r2SCAN predicts that Ca8Au2Sn (C2/m) has a free-carrier plasma frequency of 2.13 eV, an rms Fermi velocity ⟨v_F²⟩^(1/2) of 3.25 ×10⁵ m/s, a product of electrical resistivity ρ and carrier mean free path λ of 38.3 ×10⁻¹⁶ Ω m², a minimum plasma energy ħω_p of 1.87 eV, a maximum Drude plasma frequency of 2.33 eV and a ρλ product along the best axis of 33.1 ×10⁻¹⁶ Ω m². r2SCAN predicts that Mg6In5 (Cmmm) has a free-carrier plasma frequency of 6.25 eV, an rms Fermi velocity ⟨v_F²⟩^(1/2) of 9.71 ×10⁵ m/s, a product of electrical resistivity ρ and carrier mean free path λ of 13.2 ×10⁻¹⁶ Ω m², a minimum plasma energy ħω_p of 5.79 eV, a maximum Drude plasma frequency of 6.59 eV and a ρλ product along the best axis of 12.2 ×10⁻¹⁶ Ω m². r2SCAN gives Ag2Mg2AsO6 (C2/m) a free-carrier plasma frequency of 1.34 eV, an rms Fermi velocity ⟨v_F²⟩^(1/2) of 1.97 ×10⁵ m/s, a product of electrical resistivity ρ and carrier mean free path λ of 57.5 ×10⁻¹⁶ Ω m², a minimum plasma energy ħω_p of 0.96 eV, a maximum Drude plasma frequency of 1.77 eV and a ρλ product along the best axis of 35.9 ×10⁻¹⁶ Ω m². r2SCAN gives ScFe4B (P6/mmm) a free-carrier plasma frequency of 3.59 eV, an rms Fermi velocity ⟨v_F²⟩^(1/2) of 4.03 ×10⁵ m/s, a product of electrical resistivity ρ and carrier mean free path λ of 17.8 ×10⁻¹⁶ Ω m², a minimum plasma energy ħω_p of 2.79 eV, a maximum Drude plasma frequency of 4.81 eV and a ρλ product along the best axis of 12.2 ×10⁻¹⁶ Ω m². r2SCAN gives Li2ScTiS4 (P2/m) a free-carrier plasma frequency of 1.02 eV, an rms Fermi velocity ⟨v_F²⟩^(1/2) of 2.22 ×10⁵ m/s, a product of electrical resistivity ρ and carrier mean free path λ of 113 ×10⁻¹⁶ Ω m², a minimum plasma energy ħω_p of 0.58 eV, a maximum Drude plasma frequency of 1.20 eV and a ρλ product along the best axis of 77.3 ×10⁻¹⁶ Ω m². r2SCAN predicts that Sc2V2Ge2C (I4/mmm) has a free-carrier plasma frequency of 1.84 eV, an rms Fermi velocity ⟨v_F²⟩^(1/2) of 2.00 ×10⁵ m/s, a product of electrical resistivity ρ and carrier mean free path λ of 32.5 ×10⁻¹⁶ Ω m², a minimum plasma energy ħω_p of 1.81 eV, a maximum Drude plasma frequency of 1.85 eV and a ρλ product along the best axis of 31.1 ×10⁻¹⁶ Ω m². r2SCAN gives La4CTe (C2/c) a free-carrier plasma frequency of 1.62 eV, an rms Fermi velocity ⟨v_F²⟩^(1/2) of 2.11 ×10⁵ m/s, a product of electrical resistivity ρ and carrier mean free path λ of 43.6 ×10⁻¹⁶ Ω m², a minimum plasma energy ħω_p of 1.47 eV, a maximum Drude plasma frequency of 1.76 eV and a ρλ product along the best axis of 37.7 ×10⁻¹⁶ Ω m². r2SCAN predicts that BaMg9In3 (C2/m) has a free-carrier plasma frequency of 4.55 eV, an rms Fermi velocity ⟨v_F²⟩^(1/2) of 7.63 ×10⁵ m/s, a product of electrical resistivity ρ and carrier mean free path λ of 19.6 ×10⁻¹⁶ Ω m², a minimum plasma energy ħω_p of 3.65 eV, a maximum Drude plasma frequency of 5.78 eV and a ρλ product along the best axis of 13.8 ×10⁻¹⁶ Ω m². r2SCAN predicts that Y5Ni2Cu (I4/mcm) has a free-carrier plasma frequency of 2.31 eV, an rms Fermi velocity ⟨v_F²⟩^(1/2) of 2.10 ×10⁵ m/s, a product of electrical resistivity ρ and carrier mean free path λ of 21.2 ×10⁻¹⁶ Ω m², a minimum plasma energy ħω_p of 2.26 eV, a maximum Drude plasma frequency of 2.39 eV and a ρλ product along the best axis of 19.4 ×10⁻¹⁶ Ω m². r2SCAN predicts that Sc2Zn5Sn (Cmcm) has a free-carrier plasma frequency of 3.27 eV, an rms Fermi velocity ⟨v_F²⟩^(1/2) of 4.53 ×10⁵ m/s, a product of electrical resistivity ρ and carrier mean free path λ of 22.8 ×10⁻¹⁶ Ω m², a minimum plasma energy ħω_p of 1.93 eV, a maximum Drude plasma frequency of 4.47 eV and a ρλ product along the best axis of 13.0 ×10⁻¹⁶ Ω m². r2SCAN gives CrPt2Si3 (Pmc2_1) a free-carrier plasma frequency of 2.77 eV, an rms Fermi velocity ⟨v_F²⟩^(1/2) of 5.94 ×10⁵ m/s, a product of electrical resistivity ρ and carrier mean free path λ of 40.0 ×10⁻¹⁶ Ω m², a minimum plasma energy ħω_p of 1.97 eV, a maximum Drude plasma frequency of 3.80 eV and a ρλ product along the best axis of 22.8 ×10⁻¹⁶ Ω m². r2SCAN predicts that Y3Mg3RhCuGa (P-6) has a free-carrier plasma frequency of 3.45 eV, an rms Fermi velocity ⟨v_F²⟩^(1/2) of 3.65 ×10⁵ m/s, a product of electrical resistivity ρ and carrier mean free path λ of 17.1 ×10⁻¹⁶ Ω m², a minimum plasma energy ħω_p of 2.75 eV, a maximum Drude plasma frequency of 4.54 eV and a ρλ product along the best axis of 9.85 ×10⁻¹⁶ Ω m².